{"compound": "sodium trifluoromanganate", "space_group": "Pnma", "method": "r2SCAN", "maximal altermagnetic spin-splitting energy [eV]": 0.01, "mean altermagnetic spin-splitting energy ⟨ΔE⟩ [eV]": 0.002, "energy by which the lowest altermagnetic ordering is favored over its best non-AM competitor [meV per magnetic atom]": 5.4}
{"compound": "CoFeO(AsO4)", "space_group": "C2/c", "method": "r2SCAN+U", "maximal altermagnetic spin-splitting energy [eV]": 0.49, "mean altermagnetic spin-splitting energy ⟨ΔE⟩ [eV]": 0.073, "energy by which the lowest altermagnetic ordering is favored over its best non-AM competitor [meV per magnetic atom]": 16.6}
{"compound": "nickel dichloride", "space_group": "Pnnm", "method": "r2SCAN+U", "maximal altermagnetic spin-splitting energy [eV]": 0.53, "mean altermagnetic spin-splitting energy ⟨ΔE⟩ [eV]": 0.050, "energy by which the lowest altermagnetic ordering is favored over its best non-AM competitor [meV per magnetic atom]": 16.2}
{"compound": "Dy2NiO4", "space_group": "Cmce", "method": "r2SCAN+U", "maximal altermagnetic spin-splitting energy [eV]": 0.03, "mean altermagnetic spin-splitting energy ⟨ΔE⟩ [eV]": 0.004, "energy by which the lowest altermagnetic ordering is favored over its best non-AM competitor [meV per magnetic atom]": -0.2}